Simulation summary

| crystal | symmetry | functional | shear modulus [GPa] | Young's modulus [GPa] | Poisson ratio | density [g/cm³] | hydrostatic bulk modulus [GPa] | universal anisotropy index |
|---|---|---|---|---|---|---|---|---|
| TaCoNiRu | Pmmm | r2SCAN | 118 | 303 | 0.29 | 12.8 | 235 | 0.93 |